At the r2SCAN meta-GGA level, Ni substituting for Au (site 2 of 2) in Tl2Au4S3 (space group Pmmn) (1 in 16) shows a ΔE_sub of 0.61 eV.
According to r²SCAN+rVV10, Zn substituting for Ga (next to 12 Fe and 2 Ga) in Fe13Ga3 (space group Amm2) (1 in 6) (remark: doubtful: it includes the strain energy of another functional's geometry) has a ΔE_sub of 0.43 eV.